DFT-r2SCAN run on GaGe2Bi (I-42d) finished: formation enthalpy = 0.09 eV per atom
r2SCAN-L run on SnWS₂Se₂ (Cm), isolated sheet, 2 layers (remark: doubtful) finished: work function φ = 5.74 eV
DFT-r2SCAN run on NiNbGe (Pnma), (100) facet, 12.5 Å film finished: work function φ = 4.80 eV
DFT-PBEsol run on Sn₆AuPdSb₂, thin film exposing the (100) face, about 12 Å thick (on the ordered crystal's own axes) finished: near-Fermi-level density of states (DOS, window half-width ≈ 0.2 eV) = 0.420 states/eV per atom
DFT-HSE06 run on Al₂ScYN₄ (P2/m), neutral scandium-on-aluminum antisite defect (Sc_Al) (site 2 of 2), 32-atom cell finished: calculated widest gap in the density of states around EF = 1.565 eV, calculated energy gap between occupied and unoccupied states = 1.565 eV
DFT (LDA) run on LiP (P2₁/c), (010) facet, 7.4 Å film (remark: doubtful: it includes the strain energy of another functional's geometry) finished: surface energy σ = 0.88 J m-2
rMS-RPBEl run on GaRbP (C2/m), (010) facet, 5.9 Å film finished: E_vac − E_VBM = 2.35 eV
DFT-PBEsol run on In₄Ag (I4/mmm) finished: Voigt–Reuss–Hill shear modulus = 6.54 GPa, VRH-averaged elastic modulus E = 18.83 GPa, C11 = 62.65 GPa, C12 = 47.84 GPa, C13 = 44.97 GPa, C33 = 64.14 GPa
PET-MAD-S 1.6 (machine-learned potential) run on RaPo (Fm3̄m) finished: volume = 49.8 Å³ per atom
DFT-HSE06 run on SnGe3 (C2), (100) surface, 4.2 Å film, hydrogen-capped finished: E_vac − E_VBM = 5.23 eV
DFT-HSE06 run on Ag₂BaBSe₄ (I4̄2m), (100) facet, 17.0 Å film finished: work function φ = 5.47 eV
vdW-DF3-opt2 run on BiPd₆La (P4/mmm) finished: near-Fermi-level density of states (DOS, window half-width ≈ 0.4 eV) = 0.370 states/eV per atom
DFT-r2SCAN run on ordered LaCuAs₀.₂₅P₀.₇₅ (Imm2) finished: density ρ = 6.647 g cm⁻³, ⟨dNN⟩ = 2.597 Å, a-axis length = 4.052 Å, cell length b = 17.16 Å, c = 7.026 Å, average distance from P to its 3 nearest neighbors = 2.324 Å
DFT-PBEsol run on CdSiSb₂, thin film exposing the (110) face, about 9 Å thick (on the ordered crystal's own axes), with P for the outermost Sb finished: ⟨dNN⟩ = 2.476 Å, vertical distance between the top and bottom atoms = 6.997 Å, substituent–host nearest-neighbor distance in the film = 2.161 Å
DFT-HSE06 run on CaSi₂O₅ (P1̄), vanadium atom occupying a silicon lattice site (site 5 of 5), 1 in 8 finished: a-axis length = 6.553 Å, cell length b = 7.317 Å, c = 7.643 Å, ⟨dNN⟩ (dopant site, 4-fold coordination) = 1.766 Å, per-atom volume change ΔV/V0 = 1.939 %
DFT-r2SCAN run on RhMg₂Sr (Cmcm), lithium atom occupying a magnesium lattice site (Li_Mg), 1 in 16 finished: a-axis length = 4.327 Å, cell length b = 11.19 Å, c = 8.055 Å, ⟨dNN⟩ (dopant site, 6-fold coordination) = 2.831 Å, per-atom volume change ΔV/V0 = -0.414 %